SevenNet-l3i5 (machine-learned potential) run on MgO6Sn2Zn (R3) finished: bulk modulus = 141 GPa
MACE-MPA-0 (machine-learned potential) run on ScAu2 (I4/mmm), (100) surface, 7.0 Å film finished: surface energy = 1.38 J/m2